Task: estimate the r2SCAN result for GaAlAs2:Be (P-4m2, 12.5% of Al sites, [Be] = 1.4×10²¹ cm⁻³) (ordered alloy phase, periodic dopants in the neutral charge state, lattice vectors of the r2SCAN-relaxed undoped host) (remark: the same calculation in HSE06 missed its lab check).
Answer: relative change in the optical effective mass due to spin-orbit coupling for the undoped host at the same hole density in the rigid-band approximation 19 %